1. polar o-ZrO2 with 6.25% of the cations replaced by Lu and 1.56% of the O sites left vacant as compensation, (111) film, biaxial strain ε = 0%, one quasi-random cation arrangement in a Zr30Lu2O63 cell: r2SCAN+rVV10 V per cation 34.15 Å³, mean polar shift of the anions from ideal fluorite positions 0.271 angstrom, mean of the two in-plane normal stresses (positive in tension) 0.1 GPa